r2SCAN predicts that PbPdF4 (I4/mcm) has a static dielectric constant ε0 of 13.
r2SCAN+SOC predicts that conduction electrons in MgGa2SnAs4 (#121) has a peak τ-scaled power factor σS²/τ at 300 K under the constraint abs(S) ≥ 100 μV K⁻¹ of 0.97 ×10¹⁰ W/(m K² s) and a peak τ-scaled power factor σS²/τ at 600 K under the constraint abs(S) ≥ 100 μV K⁻¹ of 11 ×10¹⁰ W/(m K² s).
r2SCAN predicts that Zn 2p core-level photoemission in ZnWN2 (#186) (reference: zinc, in space group 194) has a binding energy with respect to EF of 1022.69 eV, a XPS binding energy shift of 0.89 eV, an initial-state contribution to the core-level shift of 0.22 eV and a final-state part of the XPS binding energy shift of 0.67 eV.
HSE06 predicts that Gd3Y13O24 (#1) has an electronic dielectric constant of 3.59, a RI of 1.89, a birefringence magnitude of 0.001, a reflectivity below the band gap of 0.095 and an electronic contribution to the polarizability of 66.7 Å³ per formula unit.
r2SCAN+SOC predicts that mobile holes (h⁺) in Ca2Ir2Si (#15) (remark: The undoped crystal's own electrons and holes change the coefficient by 10 μV/K or more up to 10²¹ per cm³ at 300 K, up to 10²¹ at 600 K and up to 10²¹ at 900 K, and the second set's often at heavier doping and lower temperature too. Those values, of which some even have their sign reversed, hang on the overlap, and on giving electrons and holes the same relaxation time. HSE06 gives these bands no gap) has a S at carrier concentration 1e+18 cm⁻³ and T = 600 K of -16 μV K⁻¹, a S at carrier concentration 1e+19 cm⁻³ and T = 600 K of -16 μV K⁻¹, a S at carrier concentration 1e+20 cm⁻³ and T = 600 K of -17 μV K⁻¹ and a S at carrier concentration 1e+21 cm⁻³ and T = 600 K of -16 μV K⁻¹.
r2SCAN predicts that NaCl-type manganese mononitride has a square root of the per-axis mean-square displacement (MSD) of Mn at 0 K of 0.039 angstrom and a square root of the per-axis mean-square displacement (MSD) of N at 0 K of 0.056 angstrom.
HSE06+SOC gives conduction electrons in CuCdGaS3 (#8) a S at carrier concentration 1e+18 cm⁻³ and T = 900 K of -422 μV K⁻¹, a S at carrier concentration 1e+19 cm⁻³ and T = 900 K of -232 μV K⁻¹ and a S at carrier concentration 1e+20 cm⁻³ and T = 900 K of -88 μV K⁻¹.
r2SCAN gives silver tetrathioarsenate (#31) an effective LO phonon energy ħω_LO of 24 meV.
r2SCAN predicts that YAgCr2O8 (#82) (at T = 600 K) has a 50% quantile of the κL-weighted phonon frequency distribution for a 100 nm grain size of 66 cm^-1 and a 90% quantile of the κL-weighted phonon frequency distribution for a 100 nm grain size of 416 cm^-1.
r2SCAN+rVV10 gives Hg3BeTe4 (#215) (at T = 300 K) a lattice heat conductivity of 0.74 W m-1 K-1, a lattice thermal conductivity κl in the absence of isotopic disorder of 0.75 W m-1 K-1, a lattice thermal conductivity of a polycrystal with 100 nm grains of 0.54 W m-1 K-1, a thermal diffusivity due to phonons of 0.59 mm²/s, a constant-volume volumetric heat capacity ρc_v of 1.26 MJ/(m³ K) and an anharmonic phonon linewidth as a percentage of phonon frequency (weighted by heat capacity) of 6.8.
r2SCAN+U and HSE06 gives RbFeF3 (#65) a static dielectric constant ε0 of 7.
HSE06+SOC predicts that LaYZn2As2O2 (P4mm) has a ni at 900 K of 5.8e+15 per cm³.
r2SCAN+SOC predicts that conduction electrons in B20 PtGa (remark: The undoped crystal's own electrons and holes change the coefficient by 10 μV/K or more up to 10²¹ per cm³ at 300 K, up to 10²¹ at 600 K and up to 10²¹ at 900 K, and the second set's often at heavier doping and lower temperature too. Those values, of which some even have their sign reversed, hang on the overlap, and on giving electrons and holes the same relaxation time. HSE06 gives these bands no gap) has a S at carrier concentration 1e+18 cm⁻³ and T = 900 K of 36 μV K⁻¹, a S at carrier concentration 1e+19 cm⁻³ and T = 900 K of 36 μV K⁻¹, a S at carrier concentration 1e+20 cm⁻³ and T = 900 K of 35 μV K⁻¹ and a S at carrier concentration 1e+21 cm⁻³ and T = 900 K of 22 μV K⁻¹.
HSE06+SOC gives mobile holes (h⁺) in SiNF (#31) a highest power factor normalised by the relaxation time at 300 K of 10 ×10¹⁰ W/(m K² s), a highest power factor normalised by the relaxation time at 600 K of 28 ×10¹⁰ W/(m K² s) and a highest power factor normalised by the relaxation time at 900 K of 46 ×10¹⁰ W/(m K² s).
r2SCAN gives Ca3SnH2 (#63) (at T = 600 K) a lattice heat conductivity of 1.3 W m-1 K-1, a lattice thermal conductivity κl in the absence of isotopic disorder of 1.3 W m-1 K-1, a lattice thermal conductivity of a polycrystal with 100 nm grains of 1.1 W m-1 K-1, a thermal diffusivity due to phonons of 0.77 mm²/s, a constant-volume volumetric heat capacity ρc_v of 1.65 MJ/(m³ K) and an anharmonic phonon linewidth as a percentage of phonon frequency (weighted by heat capacity) of 5.4.
r2SCAN predicts that Ba3Y2O5F2 (#139) (remark: has imaginary modes) has a largest imaginary phonon frequency of -113 cm^-1, a highest lattice vibrational frequency of 702 cm^-1 and a maximum longitudinal phonon frequency at the Gamma point of 695 cm^-1.
r2SCAN predicts that BaPdV2O8 (P-3) (at 300 K) has a lattice heat conductivity of 2.6 W m-1 K-1, a lattice thermal conductivity κl in the absence of isotopic disorder of 2.6 W m-1 K-1, a lattice thermal conductivity of a polycrystal with 100 nm grains of 2.0 W m-1 K-1, a thermal diffusivity due to phonons of 1.2 mm²/s, a constant-volume volumetric heat capacity ρc_v of 2.14 MJ/(m³ K) and an anharmonic phonon linewidth as a percentage of phonon frequency (weighted by heat capacity) of 2.6.
HSE06+SOC predicts that conduction electrons in dizinc titanate (#74) has a S at carrier concentration 1e+18 cm⁻³ and T = 600 K of -611 μV K⁻¹, a S at carrier concentration 1e+19 cm⁻³ and T = 600 K of -414 μV K⁻¹, a S at carrier concentration 1e+20 cm⁻³ and T = 600 K of -228 μV K⁻¹ and a S at carrier concentration 1e+21 cm⁻³ and T = 600 K of -96 μV K⁻¹.
r2SCAN+SOC gives conduction electrons in Engel's salt (KMgH9C2O10) a S at carrier concentration 1e+18 cm⁻³ and T = 900 K of -569 μV K⁻¹, a S at carrier concentration 1e+19 cm⁻³ and T = 900 K of -372 μV K⁻¹, a S at carrier concentration 1e+20 cm⁻³ and T = 900 K of -185 μV K⁻¹ and a S at carrier concentration 1e+21 cm⁻³ and T = 900 K of -49 μV K⁻¹.
r2SCAN+SOC gives mobile holes (h⁺) in LuBiO3 (#161) a S at carrier concentration 1e+18 cm⁻³ and T = 300 K of 797 μV K⁻¹, a S at carrier concentration 1e+19 cm⁻³ and T = 300 K of 598 μV K⁻¹, a S at carrier concentration 1e+20 cm⁻³ and T = 300 K of 401 μV K⁻¹ and a S at carrier concentration 1e+21 cm⁻³ and T = 300 K of 207 μV K⁻¹.
r2SCAN+U predicts that Mg2MnNb2O8 (#15) has a highest lattice vibrational frequency of 851 cm^-1, an average phonon frequency ⟨ω⟩ of 377 cm^-1, a TD derived from the average phonon frequency of 724 K, a max. phononic bandgap width of 0 cm^-1, a zero-point energy (ZPE) of 70.2 meV atom⁻¹ and a constant-volume specific heat capacity at 298 K of 0.582 J/(g K).
HSE06+SOC gives mobile holes (h⁺) in ordered RuAs1.5P0.5 (#6) a S at carrier concentration 1e+18 cm⁻³ and T = 600 K of 541 μV K⁻¹, a S at carrier concentration 1e+19 cm⁻³ and T = 600 K of 348 μV K⁻¹, a S at carrier concentration 1e+20 cm⁻³ and T = 600 K of 186 μV K⁻¹ and a S at carrier concentration 1e+21 cm⁻³ and T = 600 K of 108 μV K⁻¹.
r2SCAN predicts that Au3ScO6 (P-1) (at 600 K) has a median free path ℓ of the phonons that carry heat of 16 nm, a median vg (heat carriers) of 2.7 km/s and a median phonon lifetime (heat-carrying modes) of 5.6 ps.
r2SCAN gives hexagonal Li2O2 (P63/mmc) a hole Fröhlich mass of 5.3 m_0 and a me* (Fröhlich model) of 1.1 m_0.
HSE06+SOC predicts that AlGeTe (#166) has a ni at 600 K of 1.3e+14 per cm³ and a ni at 900 K of 1.8e+16 per cm³.
r2SCAN gives LuNi4Cd (#216) a total e–ph coupling constant of 0.14, a relative contribution of the three lowest phonon branches to λ of 12 %, a superconducting transition temperature of 0.00 K, an anisotropic superconducting transition temperature of 0.00 K, an electronic heat capacity coefficient renormalised by electron-phonon coupling of 10 mJ/(K² mol of formula units) and a sum of the spin-up and spin-down DOS at the Fermi energy of 0.65 per eV per atom.
r2SCAN+rVV10 gives LiAsF6·3H2O (P63mc) a calculated band gap of 4.8 eV.
r2SCAN gives CdGa4As4Se (#160) (at T = 600 K) a 50% quantile of the κL-weighted phonon frequency distribution for a 100 nm grain size of 76 cm^-1 and a 90% quantile of the κL-weighted phonon frequency distribution for a 100 nm grain size of 142 cm^-1.
r2SCAN predicts that elpasolite Rb2NaYF6 (Fm-3m) (remark: has imaginary modes; without LO-TO splitting) has a highest Γ-point phonon frequency of 500 cm^-1.
r2SCAN+rVV10 predicts that ordered Bi2Te2.5S0.5 (#8) (at T = 300 K) has a median vg of heat-carrying phonons along the direction of lowest κ of 0.85 km/s and a median lifetime of heat-carrying phonons along the direction of lowest thermal conductivity of 44 ps.
r2SCAN+U predicts that NiMnP2O7 (#5) (remark: without LO-TO splitting) has a highest Γ-point phonon frequency of 1120 cm^-1.
r2SCAN and r2SCAN+rVV10 gives Ba2HgS5 (#62) a frequency of the highest polar LO mode of 465 cm^-1.